At the PBEsol level, BiBrCa$_4$STe (#119) shows a ΔE$_f$ of -1.6 eV atom⁻¹.
At the vdW-DF level, Hf$_2$Se$_8$SnZr (#12) shows a mean density of states in a window of roughly ±0.4 eV centred on E$_F$ of 0.207 states/eV per atom.
According to HSE06, ZnC2N2S2 (C2/m) has a CBM effective mass of 1.08 m₀.
According to DD-r²SCANH, iodine monobromide (IBr) (#14) (1 GPa) has a calculated band gap of 2.0 eV.
At the PBEsol level, AsAu (#11) shows a ΔE$_f$ of 0.1 eV atom⁻¹.
At the HISS level, PbSnTe2 (R3m) (+1.2% uniaxial strain along [1-100]) shows a calculated band gap of 0.8 eV.
According to r²SCAN, ordered Sn$_{0.5}$Ge$_{0.5}$O$_2$ (#14) has a frequency of the highest optical mode at Γ in the computed cell of 727.7 1/cm and an E$_{mix}$ (ref. SnO$_2$ and GeO$_2$, both Pa$\bar{3}$) of -3.291 meV atom⁻¹.
At the HSE06+D3(BJ) level, ordered In$_{1.5}$Al$_{0.5}$S$_3$ (#8) shows a calculated direct band gap of 1.815 eV.